Computed values

HfZr3Si4 in Pm
functional: LDA
lattice parameter a: 6.880 angstrom
b: 3.751 angstrom
c: 10.46 angstrom
crystal density: 6.943 g cm⁻³
mean nearest-neighbour distance: 2.571 angstrom
angle between the a and c axes of the conventional cell: 90.00 °